First-principles data

We ran SevenNet-l3i5 (machine-learned potential) on carbon on the nitrogen site (site 3 of 4) in ordered Ga₀.₇₅Al₀.₂₅N (P3m1, #156) (1-in-16 replacement) and found that its substitutional energy is 3.63 eV.
When tungsten on the hafnium site (next to 2 C and 4 N) in C₂Hf₃N (I4/mmm, #139) (1-in-15 replacement) is calculated with revTPSS (remark: doubtful: it includes the strain energy of another functional's geometry), the substitutional energy is 3.43 eV.
We ran MS2 on chlorine on the selenium site (next to 3 Mo) in MoNbS₂Se₂ (P3m1, #156) (1-in-8 replacement) (remark: doubtful: it includes the strain energy of another functional's geometry) and found that its substitutional energy is 0.55 eV.
We ran LDA on tin on the indium site in Sc₅In₂N₇ (scandium indium nitride) (Immm, #71) (1-in-4 replacement) (remark: doubtful: it includes the strain energy of another functional's geometry) and found that its substitutional energy is 0.63 eV.
When magnesium on the indium site in delafossite copper indium oxide (R3̄m, #166) (1-in-7 replacement) is calculated with PBEsol (remark: doubtful: it includes the strain energy of another functional's geometry), the substitutional energy is -1.75 eV.
When bismuth on the silicon site in CoNi₃Si₈ (cobalt nickel silicide) (Pm3̄m, #221) (1-in-16 replacement) is calculated with MACE-MPA-0 (machine-learned potential), the substitutional energy is 2.54 eV.
When Ge substituting for Sn in HfSn2SiO8 (C2/m) (1 in 6) is calculated with PBE, the substitutional energy is 0.13 eV.
We ran PET-OMAD-S (machine-learned potential) on indium on the silicon site in ordered Si₀.₅Ge₀.₅ (Pmma, #51) (1-in-16 replacement) and found that its substitutional energy is 0.74 eV.
We ran PBEsol on Sb substituting for Te in Mg3Ag2Te4 (P-43m) (1 in 16) and found that its substitutional energy is 1.74 eV.
When I substituting for Te (site 2 of 4) in a sheet of BiSbSeTe2 (1 in 8) is calculated with PBE+D3(BJ) (remark: doubtful: it includes the strain energy of another functional's geometry), the substitutional energy is 0.00 eV.
We ran r²SCAN+D3(BJ) on chlorine on the selenium site (site 2 of 4) in SSeW (P3m1, #156) (1-in-12 replacement) (remark: doubtful: it includes the strain energy of another functional's geometry) and found that its substitutional energy is 1.03 eV.
We ran PET-OMAD-S+D3(BJ) (machine-learned potential) on germanium on the gallium site in AgBrGaN (R3m, #160) (1-in-7 replacement) and found that its substitutional energy is 0.90 eV.
We ran PBEsol+D3(BJ) on selenium on the bromine site in ordered CdCl₁.₅Br₀.₅ (P3m1, #156) (1-in-4 replacement) (remark: doubtful: it includes the strain energy of another functional's geometry) and found that its substitutional energy is 2.83 eV.
When zinc on the gallium site (next to 2 As and 2 P) in ordered GaP₀.₇₅As₀.₂₅ (P4̄m2, #115) (1-in-16 replacement) is calculated with PBE (remark: doubtful: it includes the strain energy of another functional's geometry), the substitutional energy is 0.72 eV.
We ran r²SCAN on cadmium on the indium site in indium monosulfide (InS) (Pnnm, #58) (1-in-16 replacement) and found that its substitutional energy is 1.28 eV.
When Sb substituting for Zn in ZnCl2 (P42/nmc) (1 in 8) is calculated with SevenNet-l3i5+D3(BJ) (machine-learned potential), the substitutional energy is 1.99 eV.
When bismuth on the tellurium site (next to 3 Mo) in TiMoTe₄ (titanium molybdenum telluride) (P6̄m2, #187) (1-in-16 replacement) is calculated with PET-MAD-S 1.6 (machine-learned potential) (remark: doubtful: it includes the strain energy of another functional's geometry), the substitutional energy is 1.08 eV.
We ran PBEsol on lead on the gallium site (site 2 of 2) in Lu₃GaO₆ (lutetium gallium oxide) (R3̄, #148) (1-in-4 replacement) and found that its substitutional energy is 4.45 eV.
When antimony on the platinum site in PtS₂Se₂Ti (P3̄m1, #164) (1-in-4 replacement) is calculated with vdW-DF-C09 (remark: doubtful: it includes the strain energy of another functional's geometry), the substitutional energy is 0.77 eV.
We ran PET-OMat-S (machine-learned potential) on germanium on the aluminum site (site 2 of 3) in ordered In₀.₂₅Ga₀.₃₇₅Al₀.₃₇₅N (Pm, #6) (1-in-6 replacement) and found that its substitutional energy is 2.98 eV.
We ran optB86b-vdW on calcium on the strontium site in cubic perovskite strontium titanate (1-in-8 replacement) (remark: doubtful: it includes the strain energy of another functional's geometry) and found that its substitutional energy is 0.39 eV.
When Pb substituting for In in InAlO3 (R32) (1 in 8) is calculated with LDA (remark: doubtful: it includes the strain energy of another functional's geometry), the substitutional energy is 2.93 eV.
We ran r²SCAN+rVV10 on bismuth on the tellurium site in MoPtSe₃Te (P3m1, #156) (1-in-4 replacement) (remark: doubtful: it includes the strain energy of another functional's geometry) and found that its substitutional energy is 1.08 eV.
When titanium on the hafnium site (site 1 of 3) in Hf₃TaNb₂N₆ (hafnium tantalum niobium nitride) (P3m1, #156) (1-in-12 replacement) is calculated with LDA, the substitutional energy is -0.02 eV.
When As substituting for S (next to 3 Hf) in HfZrS2Se2 (P3m1) (1 in 8) is calculated with LDA (remark: doubtful: it includes the strain energy of another functional's geometry), the substitutional energy is 2.64 eV.
We ran r²SCAN on Hf substituting for Zr (3-fold site) in ZrWN2 (P3) (1 in 9) (remark: doubtful: it includes the strain energy of another functional's geometry) and found that its substitutional energy is 0.02 eV.
We ran PET-OMat-S (machine-learned potential) on W substituting for Ta (site 1 of 3) in Zr2Ta5C7 (P-1) (1 in 10) and found that its substitutional energy is 1.75 eV.
When Si substituting for Al (site 1 of 2) in C14 ZrAl2 (P63/mmc) (1 in 24) is calculated with MACE-MPA-0 (machine-learned potential), the substitutional energy is 0.17 eV.
When oxygen on the nitrogen site in CHfMoN (P3m1, #156) (1-in-9 replacement) is calculated with PBE, the substitutional energy is -1.73 eV.
When germanium on the gallium site in In₂GaTe₃ (indium gallium telluride) (P3̄m1, #164) (1-in-4 replacement) is calculated with PET-OMat-S (machine-learned potential), the substitutional energy is 0.22 eV.
We ran PET-MAD-S 1.6 (machine-learned potential) on tellurium on the arsenic site in ordered In₀.₂₅Al₀.₇₅As₀.₂₅P₀.₂₅Sb₀.₅ (Pmm2, #25) (1-in-4 replacement) and found that its substitutional energy is 0.10 eV.
When antimony on the molybdenum site (site 1 of 3) in ordered W₀.₂₅Mo₀.₇₅SSe (P3m1, #156) (1-in-9 replacement) is calculated with PET-OMat-S+D3(BJ) (machine-learned potential), the substitutional energy is 4.69 eV.